Simulation summary

- AlAsO4 (space group I41md): r2SCAN meta-GGA theoretical band gap 1.7 eV